Computed values

Within r²SCAN, a (114)-oriented surface of tetragonal AsNb<sub>5</sub>Si<sub>2</sub> (space group I4/mcm, tetragonal) is found to have a γ<sub>surf</sub> of 2.2 J m-2.
Within r²SCAN, a (100)-oriented surface of cubic AuNTi<sub>3</sub> (space group Pm-3m, cubic) is found to have a γ<sub>surf</sub> of 2.1 J m-2.
A (010)-oriented surface of orthorhombic Bi<sub>2</sub>Sr (space group Cmcm, orthorhombic) was studied in r2SCAN+rVV10, where its γ<sub>surf</sub> equals 0.6 J m-2.
Within r²SCAN, a (101)-oriented surface of chalcopyrite lithium indium telluride is found to have a γ<sub>surf</sub> of 0.3 J m-2.
Within r²SCAN, the (301) surface of Al7Ti8SbN16 (space group P-1) is found to have a γ<sub>surf</sub> of 1.1 J m-2.
A (100)-oriented surface of monoclinic Ag<sub>24</sub>S<sub>32</sub>Sb<sub>7</sub>Ta (space group Cm, monoclinic) was studied in r²SCAN, where its γ<sub>surf</sub> equals 0.2 J m-2.
A (10-10)-oriented surface of hexagonal Ho<sub>4</sub>Tl<sub>5</sub> (space group P6<sub>3</sub>/mcm, hexagonal) was studied in r²SCAN, where its γ<sub>surf</sub> equals 0.9 J m-2.
Within r²SCAN, a (11-22)-oriented surface of hexagonal Pb<sub>4</sub>Th<sub>5</sub> (space group P6<sub>3</sub>/mcm, hexagonal) is found to have a γ<sub>surf</sub> of 1.1 J m-2.
Within r²SCAN, the (411) surface of Sc4Ge3 (space group I-43d) is found to have a γ<sub>surf</sub> of 1.6 J m-2.
Within r²SCAN, the (10-14) surface of MgCdO2 (space group R-3m) is found to have a γ<sub>surf</sub> of 0.8 J m-2.
A (210)-oriented surface of inverse perovskite Ba<sub>3</sub>OPb was studied in r2SCAN+rVV10, where its γ<sub>surf</sub> equals 0.8 J m-2.
A (213)-oriented surface of tetragonal Cu<sub>4</sub>Te<sub>4</sub>Zr (space group I-42m, tetragonal) was studied in r²SCAN (remark: may be polar), where its γ<sub>surf</sub> equals 0.5 J m-2.